| formula | space group | case | method | remark | solution energy (against bulk Sn and bulk Ti) [eV] |
|---|---|---|---|---|---|
| Ti5Si3 | P63/mcm, #193 | Sn substituting for Ti (Sn_Ti), most favorable crystallographically distinct site | RPBE on r²SCAN geometries | not checked against measurements | 2.11 |